Calculated properties

PBEsol on HSE06 geometries predicts that substitutional sulfur adjacent to substitutional nitrogen in cubic diamond (C) (charge +2, spin 1/2, about C3v symmetry, nucleus: S with 3 C at 1.68 Å and 1 N at 1.98 Å, part of the defect, 1.98 Å from the atom with the most spin) has a quadrupole coupling eQVzz/h of ³³S of 19.6 MHz and a net spin on the atom (in its Voronoi cell) of 0.338 electrons.
PBEsol on HSE06 geometries gives an O vacancy with added S (charge +2; 1.6 Å into the amorphous InGaZnO4 from the interface; nearest its centre are S at 0.0 Å, O at 1.7 Å and Ga at 2.3 Å) in a stack of a-Al$_2$O$_3$/a-InGaZnO$_4$ stack (remark: atoms' shifts narrowly missed their lab check; one small model of the interface) an initial-state O 1s binding-energy shift caused by the defect (one atom 3.2 Å from the defect's centre, the higher in value of 2 sorts there) of 0.57 eV, an initial-state O 1s binding-energy shift caused by the defect (one atom 3.3 Å from the defect's centre) of 0.72 eV, an initial-state Ga 2p binding-energy shift caused by the defect (one atom 3.4 Å from the defect's centre) of 0.45 eV and an initial-state Zn 2p binding-energy shift caused by the defect (one atom 3.5 Å from the defect's centre) of 0.43 eV.
rev-vdW-DF2 gives the band of the antisymmetric deformation of CH3 bonded to O (2 modes per cell) at the reacting site before the step OMe* → O* + CH3* (earlier: OMe is adsorbed alone) on clean Rh(111) surface (1.0 nm² cell) (remark: not checked against measurements) an infrared intensity (per cell, field normal to the surface) of 0.0 km/mol.
DD-r²SCAN predicts that W on In's site next to Zn on In's site in bixbyite In2O3 [Ia-3] (in its lowest form at each charge) (remark: not checked against measurements) has a relaxation volume (charge +2, Fermi level at the valence band top) of -4.0 Å³, a relaxation volume (charge +2, Fermi level at the conduction band bottom) of 7.4 Å³, a slope of the formation energy with tensile biaxial strain in the (001) plane (charge +2, Fermi level at the valence band top, minimum over orientations) of 11 meV/%, a slope of the formation energy with tensile biaxial strain in the (001) plane (charge +2, Fermi level at the valence band top, maximum over orientations) of 72 meV/%, a slope of the formation energy with tensile strain under uniaxial stress along [110] (charge +2, Fermi level at the valence band top, minimum over orientations) of -11 meV/% and a slope of the formation energy with tensile strain under uniaxial stress along [110] (charge +2, Fermi level at the valence band top, maximum over orientations) of 33 meV/%.
LC-ωPBE-D3(BJ)/SMD//B3LYP-D4 gives the aqueous reaction H2O2 + Hf(OH)3(OHfF3) → HfF3(OOH) + Hf(OH)4 (undissociated molecules at 1 mol/L in pure water, no explicit solvent) (remark: checked against only a few measurements) a Gibbs energy of reaction at 25 °C of 15.8 kJ/mol.
transition-state theory on r²SCAN+rVV10 gives a single Mo adatom at a close-packed step on Mo(110) with 50% Cu in the edge row, at every other site (remark: this method missed its lab check on barriers; the adatom is metastable, as it's lower once it enters or rearranges the surface; the slab's magnetism may be an artefact; the added element's arrangement is assumed; the prefactor is assumed, and may be tenfold off) a rate per path of descending the step by exchange (25 °C) of 230000 s⁻¹, a rate per path of descending the step by exchange (100 °C) of 5.7e+06 s⁻¹, a rate per path of descending the step by exchange (250 °C) of 2.2e+08 s⁻¹ and a rate per path of descending the step by exchange (400 °C) of 1.7e+09 s⁻¹.
transition-state theory with Eckart tunneling on PBE0-D3(BJ)//ωB97X-D3(BJ) gives the gas-phase formation of Ta(CH$_3$O)$_4$(SiH$_3$) and CH$_3$OH from Ta(CH$_3$O)$_5$ and SiH$_4$ by silylation (remark: not checked against measurements) a log10 of the rate constant in cm³ molecule⁻¹ s⁻¹ (100 °C, high-pressure limit) of -29.9, a log10 of the rate constant in cm³ molecule⁻¹ s⁻¹ (200 °C, high-pressure limit) of -26.5, a log10 of the rate constant in cm³ molecule⁻¹ s⁻¹ (300 °C, high-pressure limit) of -24.1 and a log10 of the rate constant in cm³ molecule⁻¹ s⁻¹ (400 °C, high-pressure limit) of -22.5.
DD-PBE0 on HSE06 geometries gives a platinum-on-silicon substitution in 3C-SiC (3C polytype, charge 0, spin 1, about Cs symmetry, nucleus: C with 3 Si at 1.84 to 1.88 Å and 1 Pt at 2.04 Å, 2.04 Å from the atom with the most spin, mean of 2 alike) (remark: the ground state is unsure) an isotropic ¹³C hyperfine coupling a of 7.53 MHz, an axial ¹³C hyperfine coupling b (A∥ = a + 2b) of 7.48 MHz and a net spin on the atom (in its Voronoi cell) of 0.191 electrons.
DFT (r2SCAN) predicts that Ta diffusion along the Ru(0001)/Ti-terminated TiN(111) coincidence interface (matched at 16:13 surface cells, rotated by 13.9°, TiN strained by 0.3% and 0.3%) (remark: this method missed its lab check; an idealized interface) has an energy of the substitutional Ta above the most stable state of Ta there of 0.00 eV and an energy of the pair of substitutional Ta and a vacancy on Ru sites above the most stable state of Ta there of 1.63 eV.
DD-PBE0 on HSE06 geometries gives Au on Si's site next to interstitial Cr in diamond cubic Si [Fd-3m] (charge 0, spin 3/2, about C3v symmetry, nucleus: Si with 4 Si at 2.32 to 2.35 Å, 4.83 Å from the atom with the most spin, mean of 3 alike) (remark: may be spin-contaminated; sensitive to the k-mesh; the isotropic part lacks core polarization) an isotropic ²⁹Si hyperfine coupling a of -9.36 MHz and an axial ²⁹Si hyperfine coupling b (A∥ = a + 2b) of -0.33 MHz.
rev-vdW-DF2 gives an ordered monolayer of the phosphonic acid C6H2F5O3P (R-PO(OH)2 → RPO3H* + ½ H2, R = pentafluorophenyl) on bare TiN(100) (2.8 molecules per nm², 1 per cell) (remark: this kind of calculation missed its lab check; such tilts were far too large) a tilt of the tails from the surface normal of 41 degrees.
PBEsol ΔSCF on r²SCAN+rVV10 geometries predicts that an O atom (bonded to H and C, and to Zr of the surface; donating an H bond to O) of intact adsorbed CF3COOH on clean m-ZrO$_2$($\bar{1}$11) (coverage 0.75 per nm²) (remark: its lab check passed, but had no case like this; at best metastable, as a reacted form is lower; a bond of the surface opens) has a core-level O 1s binding energy (from the vacuum level of the adsorbate-free surface, calibrated to one measured line) of 537.95 eV and a core-level O 1s binding-energy shift (relative to the substrate's own line) of 2.61 eV.
rev-vdW-DF2//r²SCAN+rVV10 predicts that Cl-terminated Ge(111) (one Cl per top Ge) with 21.7 O per nm² adsorbed (1.25 nm² cell) (remark: a rebuilt layer, which a real surface needn't reach; r2SCAN+rVV10 missed its lab check on level shifts) has a shift of the vacuum level from the unmodified surface (against the potential deep in the slab) of -0.31 eV.
optB88-vdW//rev-vdW-DF2 gives the reaction WCl5* → WCl4* + Cl* on Si-terminated tetragonal WSi2(112) precovered with 7.2 H per nm² (1.24 nm² cell) (remark: the same calculation in rev-vdW-DF2 missed its lab check on clean surfaces' barriers; the surface itself rearranges; the layer rearranges into a higher form than its reference, and a lower one may exist) an energy of the transition state relative to the gas-phase reactant of -1.26 eV and an energy of the transition state less that on the clean surface, both relative to the gas of 1.54 eV.
r²SCAN on HSE06 geometries gives Os on Ti's site in tetragonal SrTiO3 [I4/mcm] (charge +3, spin 1/2, about C1 symmetry, nucleus: O with 1 Os at 1.82 Å, 1 Ti at 2.22 Å and 2 Sr at 2.77 to 2.82 Å, 1.82 Å from the atom with the most spin) (remark: some of the distortion may be the host's own; in a test radical the isotropic part was over 25% off the all-electron value) an isotropic ¹⁷O hyperfine coupling a of 2.43 MHz and an axial ¹⁷O hyperfine coupling b (A∥ = a + 2b) of -2.05 MHz.
r²SCAN on HSE06 geometries predicts that Si on Hf's site next to W on Hf's site in monoclinic HfO2 [P21/c] (charge 0, spin 1, about C1 symmetry, nucleus: Si with 4 O at 1.65 to 1.72 Å, part of the defect, 3.65 Å from the atom with the most spin) (remark: the isotropic part lacks core polarization) has an isotropic ²⁹Si hyperfine coupling a of -12.1 MHz and an axial ²⁹Si hyperfine coupling b (A∥ = a + 2b) of -0.60 MHz.
transition-state theory on RPBE//r²SCAN+rVV10 gives the reaction N2H4 → NHNH2* + H* (dissociative adsorption) on Cu(111) clean surface (0.88 nm² cell) (remark: r2SCAN+rVV10 missed its lab check on barriers) a log10 of the rate of crossing the barrier in s⁻¹ (from the gas at 1 Torr, per free site, 100 °C) of -15.0, a log10 of the rate of crossing the barrier in s⁻¹ (from the gas at 1 Torr, per free site, 200 °C) of -11.5, a log10 of the rate of crossing the barrier in s⁻¹ (from the gas at 1 Torr, per free site, 300 °C) of -9.2 and a log10 of the rate of crossing the barrier in s⁻¹ (from the gas at 1 Torr, per free site, 400 °C) of -7.5.
r²SCAN+rVV10 gives the zinc-blende phase of AlN in which magnesium substitution for 18.8% of the cations is compensated by vacancies on 6.25% of the nitrogen sublattice (stress-free, one quasi-random Al39Mg9N45 cell) a mean Bader charge of Al of 2.48 e, a mean Bader charge of Mg of 1.66 e and a mean Bader charge of N of -2.48 e.
PBE0-D3(BJ)/SMD//B3LYP-D4 gives cleavage of Si-O in Si(OH)$_3$-OCH$_3$ (cluster model for deposited SiO$_2$) by H$_3$PO$_4$, in water (3 further explicit waters, etchant at 1 mol/L, associative path) (remark: this method missed its lab check) a Gibbs energy of the reactant complex relative to the separated reactants (25 °C) of 1.4 kJ/mol, a Gibbs energy of the first intermediate relative to the separated reactants (adduct, 25 °C) of 44.9 kJ/mol, a Gibbs energy of the second transition state relative to the separated reactants (H transfer, 25 °C) of 62.5 kJ/mol, a Gibbs energy of the second intermediate relative to the separated reactants (adduct, 25 °C) of 45.4 kJ/mol and a Gibbs energy of the product complex relative to the separated reactants (25 °C) of 2.4 kJ/mol.
r²SCAN+rVV10//rev-vdW-DF2 gives the reaction H2* → 2 H* on Ni-terminated δ-Ni2Si(100) (axes b < a < c) precovered with 13.4 Si per nm² (1.05 nm² cell) (remark: the same calculation in rev-vdW-DF2 missed its lab check on clean surfaces' barriers) an activation barrier from the adsorbed reactant of 0.66 eV and an energy of the transition state relative to the gas-phase reactant of 0.58 eV.
HSE06 on r²SCAN geometries gives an W atom dissolved interstitially in amorphous SiO$_2$ (charge +1, mean over cells) (remark: the same calculation in r2SCAN missed its lab check; a learned potential made the glass; an electronic state is unsure) a barrier to migrate 10 Å from its lowest site of 2.02 eV.
r²SCAN on HSE06 geometries gives an yttrium-on-hafnium substitution adjacent to a fluorine-on-oxygen substitution in HfSiO$_4$ [I4$_1$/amd] (charge -1, spin 1/2, about Cs symmetry, nucleus: Si with 4 O at 1.64 to 1.68 Å, 2.89 Å from the atom with the most spin) (remark: this charge is never the stable one) a net spin on the atom (in its Voronoi cell) of 0.113 electrons.
HSE06 on r²SCAN geometries predicts that an In atom (bonded to 6 O; 3.88 Å from the defect) at an O vacancy holding one H (charge -1; as H on metal; the missing O was bonded to 2 In and 2 Zn; nearest metals Zn at 1.7 Å, In at 1.9 Å, Zn at 2.2 Å, In at 2.4 Å and Zn at 3.3 Å) in amorphous InGaZnO_x (In/Ga/Zn molar ratio 3/1/1) (remark: such values missed their lab check, which had only other elements; a learned potential made the glass; it may ionize in a larger cell; metals trap two of the electrons, and in HSE06 such forms are almost never as stable as charge +1) has a quadrupole coupling C_Q of ¹¹⁵In of 247 MHz.
PW6B95-D3(BJ)//ωB97X-D3(BJ) gives the product complex (PC) for the ligand exchange Ta(CH3O)5(g) + AlCl3(g) → Ta(CH3O)4Cl(g) + Al(CH3O)Cl2(g) (spin singlet) (remark: not checked against measurements) an enthalpy at 298 K relative to the separated reactants of -253.4 kJ/mol.
LAK on r²SCAN geometries predicts that an O atom (bonded to 3 In and 1 Zn at 1.99 to 2.31 Å) in amorphous In-Zn oxide (In:Zn = 2:1) (defect-free, quenched sample 8) (remark: such values missed their lab check; a learned potential made the glass; the sign means little, as η is near 1) has a quadrupole coupling C_Q of ¹⁷O of 2.40 MHz.
ωB97X-D3(BJ) predicts that the saddle point of the gas-phase protolysis reaction MoOF4 + (CH3)2NNH2 → MoO(CH3N(CH3)NH)F3 + HF (singlet reaction channel) has a H-F distance (forming bond) of 1.19 Å and a H-F Mayer bond order (forming bond) of 0.46.
harmonic transition-state theory on RPBE//rev-vdW-DF2 predicts that the reaction IrCp(CO)2* → IrCp(CO)* + CO* on Ir(111) precovered with 5.6 NH per nm² (1.61 nm² cell) (remark: the layer has a lower arrangement that the search missed; counts from the reactant's rearranged layer; the top may be too high, as its layer is in a higher form than the reactant's; the search may have missed a lower arrangement of the layer; may be too fast, as any rise to the separated fragments isn't counted) has a log10 of the reaction probability per collision from the gas (300 °C, if the layer doesn't block it) of -8.8.
HSE06 + transition-state theory with a kT/h prefactor predicts that an O vacancy near the interface of HfO$_2$/SiO$_2$ on Si(110) (0.9 Å into the amorphous HfO2 from interface 2, the first interface of SiO2 with HfO2, total charge +1, reaction: H in the O vacancy → the vacancy + H on a nearby anion) (remark: one path at one site in one model; not checked against measurements) has a log10 of the zero-point-corrected forward rate per second (at 125 °C) of -26.2 and a log10 of the zero-point-corrected forward rate per second (at 400 °C) of -10.0.
hybrid DFT (HSE06) predicts that a strontium-on-boron substitution in cubic BP (remark: not converged with the cell's size; unreliable, as a larger cell changes the relaxation energy greatly; not checked against measurements) has a relaxation energy (hole capture at charge -1) of 0.17 eV and a mean phonon energy (hole capture at charge -1) of 53 meV.
PBEsol ΔSCF on HSE06 geometries predicts that an Al atom (bonded to 5 O at 1.79 to 2.12 Å; bonded to the added O; 2.7 Å into the amorphous Al2O3 from the interface) at interstitial O (charge 0; 2.9 Å into the amorphous Al2O3 from the interface) in a stack of amorphous Al2O3 on amorphous InGa3Zn2O8 (remark: atoms' shifts narrowly missed their lab check; one small model of the interface; includes a wider rearrangement of the stack; the frozen core made Al's shifts 12% off in test molecules) has a core-level Al 2p binding-energy shift (relative to the mean line inside the amorphous Al2O3 without the defect) of -0.08 eV, an initial-state part of the Al 2p shift (relative to the mean line inside the amorphous Al2O3 without the defect) of 0.01 eV and a final-state (screening) part of the Al 2p shift (relative to the mean line inside the amorphous Al2O3 without the defect) of -0.09 eV.
r²SCAN + harmonic transition-state theory predicts that interstitial phosphorus diffusion in Ti$_2$AlC [P6$_3$/mmc] (in the fastest direction, within the (001) plane, under 1 bar each of PH3 and H2, as if the solution stayed dilute and no compound formed) (remark: not checked against measurements; beyond the dilute limit, so only a formal value) has a log10 of the permeability in atoms/(m s) (100 °C) of 24.6, a log10 of the permeability in atoms/(m s) (400 °C) of 24.0 and a log10 of the permeability in atoms/(m s) (800 °C) of 23.9.
RPBE on r²SCAN geometries gives Ge_Ta in a-Ta$_{50}$Si$_{20}$N$_{30}$ (mean over sites) (remark: not checked against measurements; a learned potential made the glass; only 2 sites gave a value; sites were chosen for an easy hop of the host's atom) a barrier to hop into a neighbouring Ta vacancy of 0.75 eV.